low-density a-InGaZnO4 (ρ = 5.53 g/cm³), Zn atom (bonded to 4 O; 3.77 Å from the defect) at an O vacancy (charge +2; the missing O was bonded to 3 In; nearest metals In at 2.3 Å, In at 2.4 Å, In at 3.0 Å, Ga at 3.5 Å and In at 3.6 Å); LAK on r²SCAN geometries (remark: such values missed their lab check; a learned potential made the glass; includes a lasting rearrangement of the glass; the sign means little, as η is near 1); zinc-67 quadrupolar coupling C_Q 24.6 MHz
amorphous In-Ga-Zn-O (In:Ga:Zn = 10:1:1), Zn atom (bonded to 5 O; 3.06 Å from the defect) at interstitial H (charge -1; as H on metal; nearest metals In at 2.0 Å, In at 2.0 Å, In at 2.5 Å, In at 3.0 Å and Zn at 3.1 Å); r²SCAN (remark: not checked against measurements; a learned potential made the glass; usually not the lowest form at this charge; without the cell's charged background, about 0.2 eV higher per unit of positive charge; with the core hole its sign may differ); initial-state Zn 1s core-level shift (CLS) from the mean Zn binding energy in the defect-free film -0.20 eV; change in the atom's initial-state Zn 1s binding energy on introducing the defect 0.01 eV